Calculated properties

Task: estimate the optB88-vdW result for a neutral vacant Sc site (Va_Sc) (site 1 of 7) in Hf1 Sc14 Ti1 (Amm2, no. 38) (supercell of 32 atoms).
Answer: density of states within about 0.4 eV of the Fermi energy 1.686 states/eV per atom

Task: estimate the PBEsol result for the (010) surface of Ti2HgBr4 (C2/m) (8.6 Å film).
Answer: CBM depth below vacuum 3.7 eV